compound, system, theory, remark, E_seg relative to a substitutional site in bulk Cu (negative if bound) [eV]
Co at the Σ3 (112)[1-10] symmetric tilt grain boundary in fcc Cu, "substituting for Cu 2.0 Å from the boundary plane, one solute atom per 0.63 nm²", r2SCAN, this method missed its lab check, 0.01